Calculated properties

transition-state theory on optB88-vdW//r2SCAN+rVV10 predicts that the reaction Ru(tmm)(CO)2* + H2 → Ru(tmm)(CO)(H2)* + CO on amorphous Si3N4 with 4.3 NH2 and 4.3 NH per nm², carrying the product of Ru(tmm)(CO)3 → Ru(tmm)(CO)2* + CO (1.16 nm² cell, gas at 10 Pa) (remark: not checked against measurements; a lower path may exist; its edge-sharing tetrahedra may be unusually reactive; one patch of a glass that a learned potential made; the slab has a lower form; with estimated vibrations) has a log10 of the net rate per site in s⁻¹, ignoring competing reactions (150 °C) of -17.3, a log10 of the net rate per site in s⁻¹, ignoring competing reactions (250 °C) of -13.3, a log10 of the net rate per site in s⁻¹, ignoring competing reactions (350 °C) of -10.5 and a log10 of the net rate per site in s⁻¹, ignoring competing reactions (450 °C) of -8.5.
transition-state theory on optB88-vdW//r2SCAN+rVV10 predicts that the reaction O-[C8H11O2Si]* + MoCl5 → O-MoCl4* + [C8H11O2Si]Cl at a full inhibitor layer of trimethoxy(phenyl)silane (bound by SiPh(OMe)3 + H* → SiC8H11O2* + CH4O; 2.1 per nm²), less one molecule per cell, on amorphous SiO$_2$ with 4.1×10¹⁴ OH/cm² (1.45 nm² cell, gas at 10 Pa) (remark: not checked against measurements; one patch of a glass that a learned potential made; the reference layer relaxed to a lower form; the slab has a lower form; with estimated vibrations) has a log10 of the net rate per site in s⁻¹, ignoring competing reactions (250 °C) of -11.4, a log10 of the net rate per site in s⁻¹, ignoring competing reactions (400 °C) of -9.0 and a log10 of the net rate per site in s⁻¹, ignoring competing reactions (550 °C) of -7.4.
transition-state theory on r2SCAN+rVV10 predicts that the reaction [C7H5O]* + HfCp(NMe2)3 → NMe2* + [C7H5O]Hf(C5H5)(NMe2)2* (HfCp(NMe2)3 = (cyclopentadienyl)tris(dimethylamido)hafnium) at a full inhibitor layer of benzaldehyde (bound by benzaldehyde → C7H5O* + ½ H2; 2.5 per nm²) on clean (0001) surface of ruthenium (1.57 nm² cell, gas at 10 Pa) (remark: not checked against measurements; a higher saddle may lie on the way; a surface atom is drawn up, over an unknown barrier; from a constrained structure, not a true saddle; the product can fall back, so it assumes a further step that takes 1 s; with estimated vibrations) has a log10 of the net rate per site in s⁻¹, ignoring competing reactions (150 °C) of -32.7, a log10 of the net rate per site in s⁻¹, ignoring competing reactions (250 °C) of -30.4 and a log10 of the net rate per site in s⁻¹, ignoring competing reactions (350 °C) of -28.8.
transition-state theory on rev-vdW-DF2//r2SCAN+rVV10 gives the reaction Mo(NtBu)2(NMe2)2 → Mo(NtBu)(NMe2)2* + NtBu* (Mo(NtBu)2(NMe2)2 = bis(tert-butylimido)bis(dimethylamido)molybdenum) at a full inhibitor layer of butanethiol (bound by BuSH → C4H9* + S* + ½ H2; 2.7 per nm²) on clean (110) surface of tungsten (1.48 nm² cell, gas at 10 Pa) (remark: not checked against measurements; from a constrained structure, not a true saddle; the inhibitors move aside, over an unknown barrier; the product can fall back, so it assumes a further step that takes 1 s; with estimated vibrations) a log10 of the net rate per site in s⁻¹, ignoring competing reactions (150 °C) of -34.4, a log10 of the net rate per site in s⁻¹, ignoring competing reactions (250 °C) of -31.6 and a log10 of the net rate per site in s⁻¹, ignoring competing reactions (350 °C) of -29.7.
transition-state theory on HSE06-D3(BJ)//r2SCAN+rVV10 predicts that the reaction O-H* + PH2(tBu) → O-PH(tBu)* + H2 (PH2(tBu) = (tert-butyl)phosphine) on amorphous HfO2 with 6.7 OH per nm² (1.19 nm² cell, gas at 10 Pa) (remark: r2SCAN+rVV10 missed its lab check on sticking probabilities; one patch of a glass that a learned potential made; other bonds change too; with estimated vibrations) has a log10 of the net rate per site in s⁻¹, ignoring competing reactions (150 °C) of -14.2, a log10 of the net rate per site in s⁻¹, ignoring competing reactions (250 °C) of -11.1, a log10 of the net rate per site in s⁻¹, ignoring competing reactions (350 °C) of -9.5 and a log10 of the net rate per site in s⁻¹, ignoring competing reactions (450 °C) of -8.3.
transition-state theory on r2SCAN+rVV10 predicts that the reaction O-H* + WCl5 → O-WCl4* + HCl at a full inhibitor layer of aniline (bound by aniline + OH* → C6H6N* + H2O; 4.5 per nm²) on amorphous Al$_2$O$_3$ with 7.2×10¹⁴ OH/cm² (1.11 nm² cell, gas at 10 Pa) (remark: not checked against measurements; from a constrained structure, not a true saddle; one patch of a glass that a learned potential made; the final products' energy is unknown; the slab has a lower form; with estimated vibrations) has a log10 of the net rate per site in s⁻¹, ignoring competing reactions (250 °C) of -25.5, a log10 of the net rate per site in s⁻¹, ignoring competing reactions (400 °C) of -20.0 and a log10 of the net rate per site in s⁻¹, ignoring competing reactions (550 °C) of -16.4.
transition-state theory on optB88-vdW//r2SCAN+rVV10 gives the reaction Mo(CO)6 → Mo(CO)5* + CO* at a full inhibitor layer of C6H6 (bound by C6H6 → C6H5* + ½ H2; 2.6 per nm²) on clean (110) surface of molybdenum (1.54 nm² cell, gas at 10 Pa) (remark: not checked against measurements; from a constrained structure, not a true saddle; the inhibitors move aside, over an unknown barrier; the rate leaves out the wait in a deeper state, so may be far too fast; the top may be a constrained point on the way into the layer; with estimated vibrations) a log10 of the net rate per site in s⁻¹, ignoring competing reactions (150 °C) of -2.6, a log10 of the net rate per site in s⁻¹, ignoring competing reactions (250 °C) of -2.5 and a log10 of the net rate per site in s⁻¹, ignoring competing reactions (350 °C) of -2.3.